Computed values

Calculations on TaTiSi4 (space group P2/c, #13) ((100) in-plane biaxial strain of -1.5%) with PET-OMat-S (machine-learned potential) yield an energy relative to the unstrained cell of 7.580 meV/atom and a mean in-plane stress, positive in tension of -5.748 GPa.